Calculated properties

* RbNa$_{2}$BaH$_{5}$ (No. 123): r2SCAN meta-GGA density ρ 2.60 g/cm³, decomposition energy ΔE$_{d}$ (compound minus competing phases) 28 meV per atom, E$_{coh}$ 2.22 eV per atom
* Ni3OsIr2Pt2 (P4mm): r2SCAN meta-GGA density ρ 17.96 g/cm³, decomposition energy ΔE$_{d}$ (compound minus competing phases) 56 meV per atom, E$_{coh}$ 5.98 eV per atom, DOS at E$_{F}$ 0.93 per eV per atom